Calculated properties

formula, space group, theory, result
(NH4)2Cd(NH3)2(C2O4)Cl2, P-1, r2SCAN+rVV10, net spin moment 0.00 μ_B/atom
rhombohedral O3Rb2Sn2, #166, DFT-HSE06, calculated minimum direct band gap 1.75 eV; calculated SOC-corrected band gap 1.66 eV
Mo5Sb2P4, P-6m2, DFT-r2SCAN, calculated VBM–CBM gap 0.00 eV
monoclinic Au2Cd3Hg2Rh, #12, DFT-PBEsol, shear modulus 12 GPa; E-modulus 35 GPa
Pd4SnSb3, Imm2, DFT-r2SCAN, net spin moment 0.00 μ_B/atom
MgAl2SnO6, R3, DFT-r2SCAN, volumetric mass density 4.98 g/cm^3; formation energy ΔEcp relative to the most competing phases 73 meV/atom; cohesion energy 5.69 eV per atom
tetragonal RuZn, #129, DFT (LDA), volumetric mass density 10.65 g/cm^3; formation energy ΔEcp relative to the most competing phases 45 meV/atom; Fermi-level density of states 0.38 per eV per atom
triclinic Br8Cl6H8N2S20ThW6, #2, HSE06+D3, calculated minimum direct band gap 3.03 eV; calculated SOC-corrected band gap 2.97 eV; volumetric mass density 4.34 g/cm^3; formation energy ΔEcp relative to the most competing phases 103 meV/atom